| crystal | space group | case | method | remark | result |
|---|---|---|---|---|---|
| monoclinic Mo3IrPt2 | P2/m | (100) surface plane, 14.6 Å film | v2-sregTM | - | DOS within ~0.2 eV of EF 0.715 states/eV per atom |
| monoclinic Hf2ZrNi4Si4 | C2/m | neutral point defect v_Si (6-fold site), 33-atom cell | HSE12s | doubtful: a label or description may not fit the structure that was computed | DOS within ~0.4 eV of EF 0.312 states/eV per atom |
| monoclinic CaAuBiSe3 | P2_1/m | (010) surface plane, 8.1 Å film | HLE17 | - | calculated Eg (direct) 1.628 eV |
| monoclinic Cd3Zn3S4Se2 | C2 | (100) surface plane, 6.0 Å film | HSE12 | - | calculated VBM–CBM gap 3.29 eV |
| tetragonal CaLa4N4 | I4/m | - | SG4 | - | calculated VBM–CBM gap 0.00 eV |
| Co2AgAl | P-6m2 | (11-20) surface, 8.0 Å film | HISS | - | DOS within ~0.2 eV of EF 0.245 states/eV per atom; spin polarization near the Fermi level -10.22 %; maximum site-projected spin moment 1.967 μB |
| MoFe2Al | Fm-3m | Cr substituting for Mo, 1 in 8 | DFT (r2SCAN) | not the ground state; doubtful | DOS within ~0.4 eV of EF 0.609 states/eV per atom; spin polarization near the Fermi level 38.22 %; total spin moment ms of the cell 7.356 μB; maximum site-projected spin moment 2.549 μB |
| hexagonal MoSeTe | P6_3mc | point defect Sb_Te, 12.5% Sb | hybrid DFT (HSE06) | - | calculated electronic gap between occupied and empty levels 0.000 eV |
| triclinic Cu4P4As7N | P1 | - | DFT (r2SCAN) | - | ρ_calc 5.152 g/cm³; mean nearest-neighbour (NN) spacing 2.180 Å; a-axis length 6.302 Å; unit cell dimension b 6.423 Å; c-axis length 7.597 Å; average bond length from N to its 2 closest atoms 1.734 Å |
| tetragonal K5AuI4 | I4/mmm | neutral point defect Li_i, 30-atom cell, from the pure elements | SCAN+rVV10 | doubtful: it includes the strain energy of another functional's geometry | formation enthalpy 0.86 eV |
| V5Mo4Rh | P4/mmm | (101) surface, 11.9 Å film | r2SCAN+SOC | - | WF 3.64 eV |
| tetragonal Pt3Ag2 | I4/mmm | (110) surface plane, 5.9 Å film | TASK | - | DOS within ~0.2 eV of EF 0.947 states/eV per atom |
| tetragonal Ca2Cu3AlGe4 | P-4m2 | neutral point defect N_i, 30-atom cell, from the pure elements | optPBE-vdW | doubtful: it includes the strain energy of another functional's geometry | formation enthalpy 1.04 eV |
| Cs2PbO2 | P-1 | - | hybrid DFT (HSE06) | - | calculated Eg (direct) 2.685 eV |
| monoclinic MgZrNb2O8 | P2 | neutral point defect v_Nb (site 2 of 2), 48-atom cell | DFT (PBEsol) | - | total spin moment ms of the cell 5 μB; maximum site-projected spin moment 1.125 μB |
| monoclinic ZrSSe | P2/m | two-dimensional structure, 3 layers | vdW-DF3-opt2 | - | calculated Eg (direct) 0.575 eV |
| CaAu2GaAl | I-4m2 | (100) surface, 8.3 Å film | DFT (PBEsol) | - | DOS within ~0.2 eV of EF 0.578 states/eV per atom |
| monoclinic CrPd3Au | C2/c | (110) surface plane, 8.6 Å film | MS1 | not the ground state | magnetic moment per atom 0.73 Bohr magnetons per atom |
| IrCu | P4/nmm | (101) surface, 10.1 Å film | DFT (r2SCAN) | - | mean nearest-neighbour (NN) spacing 2.525 Å; geometric slab thickness excluding atomic radii 9.111 Å; shortest interatomic distance d_min 2.425 Å |
| tetragonal Cs3LaI6 | P4_2/m | point defect Rb_Cs (next to 2 Cs and 8 I), 1 in 12 | DFT (LDA) | - | calculated widest gap in the density of states around EF 3.239 eV; calculated electronic gap between occupied and empty levels 3.239 eV |
| hexagonal Zr3In | P6_3/mmc | (10-10) surface plane, 10.8 Å film | DFT (r2SCAN) | - | DOS within ~0.2 eV of EF 0.893 states/eV per atom |
| rhombohedral AgCu2Al4 | R-3m | - | SG4 | - | calculated VBM–CBM gap 0.00 eV |
| trigonal Ag3In4Sn | P3m1 | neutral point defect Sn_Ag (site 1 of 3), 32-atom cell | DFT (PBEsol) | - | DOS within ~0.4 eV of EF 0.400 states/eV per atom |
| orthorhombic NbFeP | Pnma | (010) surface plane, 7.1 Å film | DFT (PBEsol) | - | WF 4.42 eV |
| Mn2FeAl3 | P4/mmm | Pb substituting for Al (13-fold site), 1 in 12 | hybrid DFT (HSE06) | - | DOS within ~0.4 eV of EF 0.332 states/eV per atom; spin polarization near the Fermi level -43.72 %; total spin moment ms of the cell 31.51 μB; maximum site-projected spin moment 3.803 μB |
| rhombohedral Ge3Bi2S6 | R3m | neutral point defect v_S (site 1 of 6), 33-atom cell | r2SCAN+rVV10 | - | DOS within ~0.4 eV of EF 0.209 states/eV per atom |
| orthorhombic SrMgSi | Pnma | (100) surface plane, 7.7 Å film | DFT (LDA) | doubtful: the gap is so narrow that the bands may be crossed or inverted | calculated VBM–CBM gap 0.07 eV |
| V7Mo2 | C2/m | - | PET-OMAD-S (machine-learned potential) | - | bulk modulus K 183 GPa |
| tetragonal CaAu2Si2 | I4/mmm | neutral point defect v_Ca, 25-atom cell, from the pure elements | r2SCAN+SOC | - | formation enthalpy 3.65 eV |
| hexagonal YAuSi | P-62m | (10-10) surface plane, 12.0 Å film | DFT (PBEsol) | - | WF 2.99 eV |
| CdI2-type ZrTe2 | - | point defect Pb_Zr, 11.1% Pb | HSE12s | - | DOS within ~0.4 eV of EF 0.284 states/eV per atom |
| orthorhombic ordered Hg0.4Zn0.6S0.4Te0.6 | Imm2 | (010) surface plane, 4.2 Å film | MS0 | - | ionization potential (IP) 4.73 eV |